Simulation summary

According to DFT-r2SCAN, Al on Si's site next to C on Si's site in β-Si3N4 (space group P63/m) (in its lowest form at each charge) (remark: not checked against measurements) has a V_rel (q = 0) of -0.2 Å3. At the ωB97X-D3(BJ) level, the transition state of the gas-phase silylation Sc(Me-amd)Cp2 + Si2H6 → Sc(SiH3)Cp2 + SiH3N(C(CH3)(NCH3))(CH3) (singlet path; Me-amd: N,N'-dimethylacetamidinate) shows an imaginary frequency magnitude of 72 cm^-1, an internuclear distance R(Sc–Si) of the additional bond between the two reactant fragments of 2.80 Å, a Mayer bond order for the additional inter-reactant Sc-Si bond of 0.30, an internuclear distance R(Sc–H) of the additional bond between the two reactant fragments of 2.03 Å, a Mayer bond order for the additional inter-reactant Sc-H bond of 0.18 and a sum of Hirshfeld charges on the atoms of the first reactant of 0.12 e.